DFT results

InGaZnO4 (No. 10), P on the O site, ordered cations, at the O site with nearest neighbours 3 In + 1 Zn (d_avg = 2.12 Å), spin moment 1 μB in the +6 charge state and 0 μB in the +5 charge state / hybrid DFT (HSE06) (remark: it has rearranged away from the named sites; one charge is never the lowest (negative U); an unsure charge correction; such values missed their lab check) / lattice relaxation energy in charge state +6, starting from the relaxed structure of charge state +5: 0.98 eV / electron–phonon coupling strength (Huang–Rhys factor) in charge state +6, from the geometry of charge state +5: 41 / 1D effective phonon energy ħΩ, charge +6, +6/+5 CCD: 19 meV / lattice relaxation energy in charge state +5, starting from the relaxed structure of charge state +6: 1.00 eV / electron–phonon coupling strength (Huang–Rhys factor) in charge state +5, from the geometry of charge state +6: 42 / 1D effective phonon energy ħΩ, charge +5, +6/+5 CCD: 19 meV
a-SiO2 surface with OH coverage of 4.1 nm⁻², etch step (*O)SiF3 + CH3F(g) → *OCH3 + SiF4(g) (CH3F breaking the last Si-O back bond; once the site has reacted with 2 HF), at the Si atom initially coordinated to three F at 1.56, 1.57 and 1.57 Å and one O at 1.60 Å, breaking the 1.60 Å bond, 1.45 nm² supercell / RPBE//r2SCAN+rVV10 (remark: r2SCAN+rVV10 missed its lab check on barriers; one patch of a glass that a learned potential made; one site of one small amorphous model; the surface is metastable, as it has a lower form) / reaction barrier measured from the adsorbed initial state: 2.31 eV / E(TS) − E(separated reactants): 2.42 eV / ΔE‡_rev (adsorbed products → TS): 2.16 eV / largest forward energy span between any two states of the reaction profile, including desorption: 2.42 eV
wurtzite Al0.67Sc0.33N alloyed with Mg and Hf at 4.17% and 4.17% of the cation sites, respectively, no applied stress, one SQS realization with cell contents Al28Sc16Hf2Mg2N48 / DFT (LDA) / clamped static relative permittivity perpendicular to the c axis: 9.98 / static dielectric tensor component ε33 at fixed strain: 14.81
otherwise H-covered Si(110), reaction Si2Cl6(g) → SiCl3* + SiCl3* (dissociative adsorption) at two bonded surface atoms (bare Si and bare Si), 1.25 nm² cell / r2SCAN+rVV10 (remark: not checked against measurements) / reaction energy relative to the separated reactants: -1.89 eV
F-loss channel forming GeBr⁻ in DEA to gaseous GeFBr / ωB97M-V//ωB97X-D3(BJ) (remark: not checked against measurements) / thermochemical threshold at 0 K: 4.06 eV
gas-phase DEA pathway of Ru(CO)3(N2) with Ru(CO)3⁻ as the ionic fragment and N2 as the neutral fragment / CCSD(T)//ωB97X-D3(BJ) (remark: not checked against measurements; some of this molecule's thresholds have a large triples correction) / thermochemical threshold at 0 K: -0.92 eV
alpha-Al2O3, N on the O site adjacent to C on the O site, charge +1, spin 1, about C1 symmetry, nucleus: Al with 5 O at 1.86 to 1.99 Å and 1 C at 2.02 Å, 2.02 Å from the atom with the most spin / PBEsol on HSE06 geometries (remark: the ground state is unsure; the sign means little, as η is near 1) / ²⁷Al nuclear quadrupole coupling constant (NQCC): -4.72 MHz
gaseous Hf(OH)3, name: trihydroxohafnium / ωB97M-V//ωB97X-D3(BJ) / energy of the optimised cation relative to the vertically ionised molecule: -0.25 eV / energy of the optimised anion relative to the vertically formed anion: -0.15 eV